Simulation summary

Task: estimate the r²SCAN result for Sr2La2O5 [Cmcm].
Answer: volume 17.5 Å³/atom